r2SCAN+rVV10 run on BaAs2P (#12) finished: cell volume per atom = 26.7 A^3/atom